DFT results

## CaGa2SiP2N2 (space group Fmm2)
DFT-PBEsol results
remark: doubtful: the cell and its end members may not have kept one structure
mixing energy relative to CaGa2SiN4 and CaGa2SiP4 in the I-42m structure: 118.3 meV/atom